tetragonal ordered Mg$_{0.5}$Cd$_{0.5}$Se (space group P$\bar{4}$m2) by r2SCAN+rVV10 => computed direct band gap 2.04 eV
rhombohedral AgScSeS (space group R3m), electrons in the conduction band by HSE06 with spin–orbit coupling => S (300 K, doping 1e+18 cm⁻³) -597 uV/K, S (300 K, doping 1e+19 cm⁻³) -399 uV/K, S (300 K, doping 1e+20 cm⁻³) -207 uV/K, S (300 K, doping 1e+21 cm⁻³) -61 uV/K
Ti3SiC2 (space group P63/mmc) by r2SCAN meta-GGA => average on-site IFC (Ti) 280 N/m, average on-site IFC (Si) 102 N/m, average on-site IFC (C) 266 N/m
CaFe2O4-type BaDy$_2$O$_4$ by r2SCAN meta-GGA => Ba-projected mean phonon frequency 113 cm-1, Dy-projected mean phonon frequency 140 cm-1, O-projected mean phonon frequency 365 cm-1
CaPdF6 (space group R-3), holes by HSE06 with spin–orbit coupling (remark: The holes are so heavy that they may hop rather than move in bands, which the calculation assumes) => S (600 K, doping 1e+18 cm⁻³) 869 uV/K, S (600 K, doping 1e+19 cm⁻³) 670 uV/K, S (600 K, doping 1e+20 cm⁻³) 472 uV/K, S (600 K, doping 1e+21 cm⁻³) 272 uV/K
Ba3Sr9Al4O16F4 (space group P422) by r2SCAN meta-GGA => heat capacity per unit mass at constant volume and 298 K 0.450 J g⁻¹ K⁻¹
CsBeAsO4 (space group Pna21) by r2SCAN meta-GGA => max. polar LO freq. 1030 cm-1
Bi2WO6 (space group P42/mnm), holes by r2SCAN with spin–orbit coupling => (PF/τ)_max (300 K, abs(S) ≥ 100 μV/K) 7.6 ×10¹⁰ W/(m K² s)
trigonal ordered Mg$_{0.2}$Zn$_{0.8}$Se (space group P3m1), calculated at 300 K by r2SCAN meta-GGA => κ$_{lat}$ (a axis) 14 W/(m K), κ$_L$,b 14 W/(m K), LTC along the c-axis 8.8 W/(m K)
monoclinic AlAsS$_3$ (space group C2/m), electrons in the conduction band by r2SCAN with spin–orbit coupling => S (600 K, doping 1e+18 cm⁻³) -634 uV/K, S (600 K, doping 1e+19 cm⁻³) -436 uV/K, S (600 K, doping 1e+20 cm⁻³) -241 uV/K, S (600 K, doping 1e+21 cm⁻³) -73 uV/K
Aurivillius-phase PbBi$_2$Nb$_2$O$_9$ (space group Cmc2$_1$) by r2SCAN meta-GGA => highest longitudinal piezoelectric constant e 7.41 C/m², largest longitudinal piezoelectric modulus d 166 pC/N, highest shear-mode piezoelectric charge coefficient 390 pC/N, absolute value of the hydrostatic piezoelectric modulus d$_h$ 52.1 pC/N, piezoelectric voltage constant g$_{33}$ maximized over crystal orientation 92.2 mV m/N, maximum k_t² 53.5 %
monoclinic SrCoF$_5$ (space group C2/c) by r2SCAN+U => vibrational free energy F$_{vib}$ at T = 50 K 47 meV per atom, vibrational free energy F$_{vib}$ at T = 100 K 44 meV per atom, vibrational free energy F$_{vib}$ at T = 200 K 29 meV per atom, vibrational free energy F$_{vib}$ at T = 298 K 5 meV per atom, vibrational free energy F$_{vib}$ at T = 600 K -108 meV per atom, vibrational free energy F$_{vib}$ at T = 1000 K -315 meV per atom